Calculated properties

- Rb2HgPb in Cmcm: r²SCAN convex hull distance ΔE_hull 6 meV per atom, E_coh per atom 1.50 eV/atom, density 5.59 g/cm^3, SOC-corrected formation energy -0.336 eV/atom